KMnAs2O7 (space group P-1)
functional: HSE06 hybrid DFT
calculated least direct gap: 3.33 eV

AuGaHf (space group #187)
functional: r2SCAN meta-GGA
interband ε2 (0.5 eV): 0.25
interband ε2 (0.75 eV): 3.8
interband ε2 (1 eV): 22
interband ε2 (1.25 eV): 26
interband ε2 (1.5 eV): 20
interband ε2 (2 eV): 24

GaIrRh6 (space group #123)
functional: r2SCAN meta-GGA
nearest neighbours (Rh–Ir): 2.67 Å
nearest neighbours (Rh–Rh): 2.67 Å
nearest neighbours (Rh–Ga): 2.69 Å

Au2MgTi (space group #225)
functional: r2SCAN meta-GGA
colour CIELAB (L*): 72
colour CIELAB (a*): 0.00
colour CIELAB (b*): 3
colour CIELAB (C*): 3

AcFr2I6Na (space group #225)
functional: HSE06 hybrid DFT
calculated band gap: 4.51 eV

Ti5PdZn4 (space group Pmmm)
functional: r2SCAN meta-GGA
elastic constant (C11): 206 GPa
elastic constant (C12): 101 GPa
elastic constant (C13): 58.4 GPa
elastic constant (C22): 167 GPa
elastic constant (C23): 109 GPa
elastic constant (C33): 197 GPa

Ba2Mg3Ga2 (space group C2/m)
functional: r2SCAN meta-GGA
bulk modulus: 30 GPa

La4PtAg2In (space group R-3m)
functional: r2SCAN meta-GGA
mean Bader basin volume (La): 24.0 Å³
mean Bader basin volume (Pt): 33.0 Å³
mean Bader basin volume (Ag): 28.9 Å³
mean Bader basin volume (In): 33.1 Å³